| Formula | Space group | Functional | Result |
|---|---|---|---|
| C8H24FeGe4N2S10 | I-4 | r2SCAN+rVV10 | ⟨q_Bader⟩(N) -1.08 e; ⟨q_Bader⟩(H) 0.08 e; ⟨q_Bader⟩(Fe) 1.11 e; ⟨q_Bader⟩(Ge) 1.40 e; ⟨q_Bader⟩(C) 0.23 e; ⟨q_Bader⟩(S) -0.83 e |
| KSb2 | C2/m | r2SCAN+rVV10 | ⟨q_Bader⟩(K) 0.76 e; ⟨q_Bader⟩(Sb) -0.38 e |
| ScNiPdAl | F-43m | r2SCAN meta-GGA | ⟨q_Bader⟩(Sc) 1.58 e; ⟨q_Bader⟩(Ni) -1.06 e; ⟨q_Bader⟩(Pd) -1.74 e; ⟨q_Bader⟩(Al) 1.22 e |
| ZnRhTb | Pnma | r2SCAN meta-GGA | ⟨q_Bader⟩(Tb) 1.50 e; ⟨q_Bader⟩(Rh) -1.42 e; ⟨q_Bader⟩(Zn) -0.08 e |
| Na3VO2(HIO6)·5H2O | P-1 | r2SCAN+rVV10 | ⟨q_Bader⟩(Na) 0.89 e; ⟨q_Bader⟩(V) 2.27 e; ⟨q_Bader⟩(H) 0.62 e; ⟨q_Bader⟩(I) 3.62 e; ⟨q_Bader⟩(O) -1.19 e |
| GeSiSe3 | C2/m | r2SCAN+rVV10 | ⟨q_Bader⟩(Ge) 0.70 e; ⟨q_Bader⟩(Si) 2.13 e; ⟨q_Bader⟩(Se) -0.94 e |
| CrAl14 | P42/mnm | r2SCAN meta-GGA | ⟨q_Bader⟩(Cr) -0.59 e; ⟨q_Bader⟩(Al) 0.04 e |
| FrAsO2 | Pbcm | r2SCAN meta-GGA | ⟨q_Bader⟩(Fr) 0.88 e; ⟨q_Bader⟩(As) 1.65 e; ⟨q_Bader⟩(O) -1.27 e |
| Zn4Ni3Mn | Immm | r2SCAN meta-GGA | ⟨q_Bader⟩(Mn) 0.64 e; ⟨q_Bader⟩(Ni) -0.37 e; ⟨q_Bader⟩(Zn) 0.11 e |
| silver tetrathioarsenate (Ag3AsS4) | I-42m | r2SCAN meta-GGA | ⟨q_Bader⟩(Ag) 0.46 e; ⟨q_Bader⟩(As) 1.15 e; ⟨q_Bader⟩(S) -0.64 e |
| C7H5NSSe | P21/c | r2SCAN+rVV10 | ⟨q_Bader⟩(C) 0.05 e; ⟨q_Bader⟩(H) 0.16 e; ⟨q_Bader⟩(N) -1.34 e; ⟨q_Bader⟩(Se) -0.12 e; ⟨q_Bader⟩(S) 0.30 e |
| Zr2O3 | Pnma | r2SCAN meta-GGA | ⟨q_Bader⟩(Zr) 2.07 e; ⟨q_Bader⟩(O) -1.38 e |
| ZrLiRbSe3 | P21/m | r2SCAN+rVV10 | ⟨q_Bader⟩(Rb) 0.82 e; ⟨q_Bader⟩(Li) 0.86 e; ⟨q_Bader⟩(Zr) 2.07 e; ⟨q_Bader⟩(Se) -1.25 e |
| Pt2Ni9Sb | P4/mmm | r2SCAN meta-GGA | ⟨q_Bader⟩(Ni) 0.12 e; ⟨q_Bader⟩(Pt) -0.69 e; ⟨q_Bader⟩(Sb) 0.30 e |
| La2NiGe3 | Fmmm | r2SCAN meta-GGA | ⟨q_Bader⟩(La) 1.51 e; ⟨q_Bader⟩(Ni) -0.59 e; ⟨q_Bader⟩(Ge) -0.81 e |
| AlInSc2 | P4/mmm | r2SCAN meta-GGA | ⟨q_Bader⟩(Sc) 1.25 e; ⟨q_Bader⟩(In) -1.17 e; ⟨q_Bader⟩(Al) -1.34 e |
| LiPt3B | P-62m | r2SCAN meta-GGA | ⟨q_Bader⟩(Li) 0.89 e; ⟨q_Bader⟩(Pt) -0.45 e; ⟨q_Bader⟩(B) 0.47 e |
| ZnPd3La4 | Pmm2 | r2SCAN meta-GGA | ⟨q_Bader⟩(La) 1.32 e; ⟨q_Bader⟩(Pd) -1.44 e; ⟨q_Bader⟩(Zn) -0.97 e |
| Zn8Ir4Ca | I4/mmm | r2SCAN meta-GGA | ⟨q_Bader⟩(Ca) 1.41 e; ⟨q_Bader⟩(Ir) -1.02 e; ⟨q_Bader⟩(Zn) 0.34 e |
| FeCo3 | P-1 | r2SCAN meta-GGA | ⟨q_Bader⟩(Fe) 0.23 e; ⟨q_Bader⟩(Co) -0.08 e |
| CuBiSrS3 | Pnma | r2SCAN meta-GGA | ⟨q_Bader⟩(Sr) 1.53 e; ⟨q_Bader⟩(Bi) 1.39 e; ⟨q_Bader⟩(Cu) 0.42 e; ⟨q_Bader⟩(S) -1.11 e |
| Ga2Ta3 | P4/mbm | r2SCAN meta-GGA | ⟨q_Bader⟩(Ta) 0.69 e; ⟨q_Bader⟩(Ga) -1.03 e |
| K2PuZrS4 | P2/m | r2SCAN meta-GGA | ⟨q_Bader⟩(K) 0.80 e; ⟨q_Bader⟩(Pu) 1.70 e; ⟨q_Bader⟩(Zr) 2.05 e; ⟨q_Bader⟩(S) -1.34 e |
| Zn8Cu4Mg | I4/mmm | r2SCAN meta-GGA | ⟨q_Bader⟩(Mg) 1.61 e; ⟨q_Bader⟩(Cu) -0.32 e; ⟨q_Bader⟩(Zn) -0.04 e |